Calculated properties

compound & space group & system & theory & remark & result \\
\hline
the reaction Ni(CH2CHCH2)(Cp)* → Ni(CH2CHCH2)* + (Cp)* on Al/Ni-terminated NiAl(110) precovered with 2.1 CH3CH(CH2)CH3 per nm² & - & 0.94 nm² cell & optB88-vdW//rev-vdW-DF2 & the same calculation in rev-vdW-DF2 missed its lab check on clean surfaces' barriers; DFT didn't follow the whole path; the clean surface's value is doubtful; it binds differently on the clean surface & ΔE$_{TS}$ relative to the clean surface (gas-phase reference for both) -0.66 eV \\
CH3O adsorbed on Ir(111) precovered with 2.9 CH2CHCH2 per nm² & - & 1.03 nm² cell & RPBE//rev-vdW-DF2 & the same calculation in rev-vdW-DF2 missed its lab check on clean surfaces & reaction energy to form it from the gases CH$_4$, H$_2$O and H$_2$ 2.23 eV; ΔE$_{ads}$ relative to the clean surface (positive = weaker adsorption) 0.24 eV \\
single Co adatom on Mo(110) with Ta in a quarter of its top layer & - & - & GGA-PBEsol & the same calculation in r2SCAN+rVV10 missed its lab check on metal adatoms; functionals disagree on its spin; the added element's arrangement is assumed & adatom adsorption energy, E$_{ads}$ = E(slab+atom) − E(slab) − E(atom) -5.252 eV \\
Nb(N(CH$_3$)$_2$)5 + Si$_2$H$_6$ → Nb(N(CH$_3$)$_2$)4(SiH$_3$) + SiH$_3$N(CH$_3$)$_2$ (silylation, gas phase) & - & - & transition-state theory with Eckart tunneling on r2SCAN-D4//ωB97X-D3(BJ) & not checked against measurements & log₁₀ of the rate coefficient in cm³ molecule⁻¹ s⁻¹ at 100 °C in the high-pressure limit -33.4; log₁₀ of the rate coefficient in cm³ molecule⁻¹ s⁻¹ at 200 °C in the high-pressure limit -29.9; log₁₀ of the rate coefficient in cm³ molecule⁻¹ s⁻¹ at 300 °C in the high-pressure limit -27.6; log₁₀ of the rate coefficient in cm³ molecule⁻¹ s⁻¹ at 400 °C in the high-pressure limit -26.0 \\
Ga$_2$O$_3$ in the amorphous phase & - & Ga atom (bonded to 5 O; 2.38 Å from the defect) at interstitial H (charge +1; as a hydroxyl; nearest metals Ga at 2.4 Å, Ga at 2.4 Å, Ga at 2.8 Å, Ga at 3.0 Å and Ga at 3.3 Å) & HSE06 on r2SCAN geometries & such values missed their lab check; a learned potential made the glass & ⁷¹Ga quadrupole coupling constant (C_Q) -23.0 MHz \\
wurtzite gallium nitride & P6$_3$mc & Mg$_{\mathrm{Ga}}$-Be$_{\mathrm{Ga}}$ complex, net magnetization 0 μB (q = 0), 1 μB (q = -1) & HISS & one charge is never the lowest (negative U); the spin is unsure; the carrier changes its orbital on the way; one vibration describes it poorly; such barriers missed their lab check, and real ones can be far lower & classical barrier for hole capture at charge state -1 (configuration-coordinate diagram) 0.67 eV \\
diamond cubic silicon & Fd$\bar{3}$m & Se$_{\mathrm{Si}}$-Au$_{\mathrm{Si}}$ complex, net magnetization 1 μB (q = 0), 0 μB (q = -1) & DD-r2SCAN + one-dimensional multiphonon theory with HSE06 coupling & from an extrapolated curve; such values missed their lab check badly, and real capture can be far faster & direct MPE electron capture cross section at room temperature (initial charge 0) 3.2e-15 cm² \\
zinc-blende cadmium telluride & - & Co$_{\mathrm{Cd}}$ center & r2SCAN+rVV10 & - & N$_{unpaired}$ (q = 0) 3; N$_{unpaired}$ (q = -1) 2; Co local moment for q = 0 (PAW sphere) 2.38 μ_B; Co local moment for q = -1 (PAW sphere) 1.87 μ_B \\